crystal, space group, system, theory, result
monoclinic Hf4SSe6Te, Cm, -, HSE06+D3, unit cell dimension a 14.39 Å; length of lattice vector b 3.755 Å; unit-cell edge length c 12.96 Å; ρ_calc 7.160 g/cc; ⟨dNN⟩ 2.639 Å; conventional-cell β 116.8 degrees
CaSnO3, R-3, "Nb substituting for Sn, 1 in 8", r2SCAN meta-GGA, unit cell dimension a 5.515 Å; unit-cell edge length c 15.22 Å; mean dopant-site bond length (CN = 6) 2.069 Å; change in cell volume per atom -0.018 %
hexagonal Ti4AlCN2, P63/mmc, "substitutional phosphorus impurity at the nitrogen site (P_N), 8.33% P", r2SCAN meta-GGA, unit cell dimension a 3.034 Å; unit-cell edge length c 23.54 Å; mean dopant-site bond length (CN = 6) 2.303 Å; change in cell volume per atom 2.366 %
tetragonal Mg2Ru2P, P4/mbm, -, r2SCAN meta-GGA, unit cell dimension a 6.004 Å; unit-cell edge length c 4.340 Å; ρ_calc 5.981 g/cc; ⟨dNN⟩ 2.438 Å; minimum atomic pair distance r_min 2.280 Å